First-principles data

CsGeF3 (R3m); DFT-HSE06; theoretical band gap: 4.9 eV